{"formula": "ordered Zr0.5Hf1.5AlN", "sg": "#156", "xc": "GGA-PBE", "density of states within about 0.4 eV of the Fermi level [states/eV per atom]": 0.342}
{"formula": "NbWTe4", "sg": "P-6m2", "xc": "rev-vdW-DF2", "density of states within about 0.4 eV of the Fermi level [states/eV per atom]": 0.475}
{"formula": "Pt4Al3Ge", "sg": "#146", "xc": "GGA-PBE", "density of states within about 0.4 eV of the Fermi level [states/eV per atom]": 0.238}
{"formula": "Nb2Mo4IrPt", "sg": "#6", "case": "Mo_Nb^× (site 2 of 2), calculated in a cell of 32 atoms", "xc": "r²SCAN", "density of states within about 0.4 eV of the Fermi level [states/eV per atom]": 0.971}
{"formula": "ordered Hf0.5Zr0.5C", "sg": "#166", "case": "Zr_i^×, calculated in a cell of 28 atoms", "xc": "revPBE", "density of states within about 0.4 eV of the Fermi level [states/eV per atom]": 0.240}
{"formula": "Hf3ZrAl12", "sg": "Amm2", "xc": "GGA-PBE", "density of states within about 0.4 eV of the Fermi level [states/eV per atom]": 0.299, "energy of mixing from ZrAl3 and HfAl3 in the Fmmm structure [meV/atom]": -0.044}
{"formula": "L11 PtCu", "case": "Ag_Pt, 12.5% Ag-doped", "xc": "r²SCAN", "density of states within about 0.4 eV of the Fermi level [states/eV per atom]": 0.421}
{"formula": "Sc3Cu2AuSi3", "sg": "#38", "xc": "DFT-LDA", "density of states within about 0.4 eV of the Fermi level [states/eV per atom]": 0.264}